DFT results

r2SCAN+rVV10 with HSE06 band edges gives I41/a SrZnF4(112) on P41212 TeO2(110) a valence offset (film less substrate) of -3.00 eV and a conduction offset (film less substrate) of 0.529 eV.